Computed values

r2SCAN run on intermetallic Ag4In3Sn3 in P3m1 (remark: doubtful) finished: lattice constant c = 13.55 Å
HSE06 run on Ca10SSeTe8 in C222 finished: theoretical electronic band gap = 3.22 eV
PET-MAD-S 1.6 (machine-learned potential) run on Ge5S3Se2 in Immm (remark: without LO-TO splitting) finished: maximum zone-center phonon frequency (no LO-TO splitting) = 216 cm^-1
SG4 run on lithium silver tantalum selenide (LiAg2TaSe4) in I-4, -3% [100] uniaxial strain finished: atomic volume = 25.0 A^3/atom
PET-OMat-S (machine-learned potential) run on intermetallic Pd2Au2Al in I4/mmm finished: formation energy from the elements = -0.51 eV per atom
r2SCAN run on aluminum indium bismuth selenide (AlInBi4Se8) in P2/m, -2% [100] uniaxial strain finished: density of states within about 0.4 eV of the Fermi energy = 0.354 states/eV per atom, energy relative to the unstrained structure = 1.259 meV atom⁻¹, σ_uniaxial (tensile > 0) = -0.744 GPa
PBEsol run on iron cobalt nickel boride (Fe2CoNiB4) in Amm2, +1% isotropic strain within the (010) plane finished: density of states within about 0.2 eV of the Fermi energy = 0.397 states/eV per atom, electron spin polarization in an energy window around EF = -7.70 %, largest atomic spin magnetic moment = 0.657 μB, energy relative to the unstrained structure = 2.203 meV atom⁻¹, average in-plane stress (tensile positive) = 4.473 GPa
r2SCAN run on indium gallium phosphide (In2GaP3) in Immm finished: theoretical electronic band gap = 0.00 eV
r2SCAN run on lithium manganese oxide (LiMnO4) in Cmcm finished: E_onset (α = 10 μm⁻¹) = 2.046 eV, reflectance at 589 nm = 28.98 %, index of refraction at 589 nm = 3.237, extinction coefficient at 589 nm = 0.528, index of refraction at 193 nm = 2.049, extinction coefficient at 193 nm = 1.411
PET-OMAD-S (machine-learned potential) run on Al8AsP3Sb4 in C2 finished: atomic volume = 24.7 A^3/atom
SG4 run on TaCu2 in I4/mmm (remark: without LO-TO splitting) finished: maximum zone-center phonon frequency (no LO-TO splitting) = 231 cm^-1
SevenNet-0 (machine-learned potential) run on copper bismuth aluminum selenide (Cu2BiAlSe4) in I-42m finished: C44 = 15.08 GPa, νH = 0.389, longitudinal wave velocity of the polycrystalline aggregate = 3.385 km s⁻¹, speed of sound (shear waves, polycrystal) = 1.442 km s⁻¹, Debye temperature from elastic constants = 165.8 K